First-principles data

Compound	Space group	Theory	Density of states within about 0.4 eV of the Fermi level [states/eV per atom]
Bi3 Co1 La9 Ni2	#164	PBEsol	1.074